DFT results

GaMe3 adsorbed on α-cristobalite SiO2(101) with 4.9 Si-CH3 per nm², coverage 0.61 per nm², intact by r2SCAN+rVV10 → smallest interatomic distance between non-bonded adsorbate Ga and surface H atoms 3.07 Å